Simulation summary

Task: estimate the r²SCAN result for PtAg3 (Pm-3m, No. 221) (+3% strain applied along the [111] axis).
Answer: lattice parameter a 4.070 Å, density ρ 12.79 g/cm³, ⟨d_NN⟩ 2.841 Å, min. Pt–1NN distance 2.841 Å, largest Pt–ligand distance in the first coordination shell 2.914 Å and mean strain normal to the load axis -0.843 %

Task: estimate the B3LYP result for Sn3PbSe2Te2 (Fmm2, No. 42).
Answer: average volume per atom 34.7 A^3/atom

Task: estimate the N12 result for AgCuIn2Te4 (I-42m, No. 121) (ε_biax = +1% in the (001) plane).
Answer: min. optical phonon freq. at Γ (imag. as negative) 39.27 1/cm

Q: What does GGA-PBEsol give for CaBi2O6 (P-31m, No. 162) (remark: without LO-TO splitting)?
A: The maximum zone-center phonon frequency (no LO-TO splitting) is 561 1/cm.

Task: estimate the GGA-PBEsol result for CsAlSeS (Ama2, No. 40) (+1% strain applied along the [001] axis).
Answer: ΔE vs. the undeformed cell 0.119 meV atom⁻¹ and uniaxial tensile stress (negative in compression) 0.109 GPa

Q: What does r²SCAN give for TaNiAs (P-62m, No. 189)?
A: The average volume per atom is 14.1 A^3/atom.

Q: What does GGA-PBEsol give for HfTi3Si2C6 (P3m1, No. 156)?
A: The average volume per atom is 12.4 A^3/atom.

Task: estimate the PET-OMAD-S+D3(BJ) (machine-learned potential) result for HfSn2S3Se3 (P3m1, No. 156).
Answer: bulk modulus 45 GPa

Task: estimate the GGA-PBEsol result for FeAuF6 (R-3).
Answer: calculated VBM–CBM gap 0.29 eV

Q: What does SevenNet-0 (machine-learned potential) give for ZnHf4InC2 (P-6m2, No. 187)?
A: The ΔH_f is -0.69 eV per atom.

Q: What does DD-RSH-CAM give for CaSr3S4 (P4/mmm, No. 123) (ε_biax = -1.5% in the (100) plane)?
A: The calculated E_g (direct) is 4.113 eV.

Q: What does r²SCAN give for Sc2Co2Al (Immm, No. 71)?
A: The average volume per atom is 15.7 A^3/atom.